Calculated properties

Calculations on BaNiO2 (Cmcm, No. 63) with r²SCAN+U yield a vibrational free energy (50 K) of 55 meV/atom, a vibrational free energy (100 K) of 52 meV/atom, a vibrational free energy (200 K) of 39 meV/atom, a vibrational free energy (298 K) of 18 meV/atom, a vibrational free energy (600 K) of -86 meV/atom and a vibrational free energy (1000 K) of -281 meV/atom.